First-principles data

| compound | symmetry | case | method | remark | result |
|---|---|---|---|---|---|
| Y2SnTe4 | C2/m | (001) surface, 20.3 Å film | rev-vdW-DF2 | - | ionization potential 5.0 eV |
| MgSn3O4 | - | neutral Mg vacancy in a sheet, 32-atom cell | LAK | doubtful | electron affinity (EA) 4.3 eV |
| Y₃Rh₂In | P4/mmm, No. 123 | (110) facet, thickness t = 9.5 Å | r2SCAN+rVV10 | doubtful | density of states within about 0.2 eV of the Fermi energy 0.709 states/eV per atom |
| YbNiAl | P-62m, No. 189 | - | HSEsol | - | density of states within about 0.2 eV of the Fermi energy 0.472 states/eV per atom |
| Sc₃Pt₃CuGe₂ | P31m, No. 157 | Zr_Sc center, 1 of 9 replaced | r2SCAN+SOC | doubtful: it includes the strain energy of another functional's geometry | substitutional energy 0.3 eV |
| MnFe₃Co₂ | Cmmm, No. 65 | (010) facet, thickness t = 17.9 Å | DFT (LDA) | doubtful: it includes the strain energy of another functional's geometry | surface energy σ 3.3 J/m2 |
| Ba2SeH2 | I4/mmm | - | PBE0 | - | mean atomic volume 24 Å^3/atom |
| Y₃SbO₇ | Cmcm, No. 63 | Bi_Sb center, 1 of 4 replaced | DFT (r2SCAN) | - | calculated largest spacing between adjacent energy levels near the Fermi level 2.614 eV; calculated highest occupied to lowest unoccupied eigenvalue gap 2.614 eV |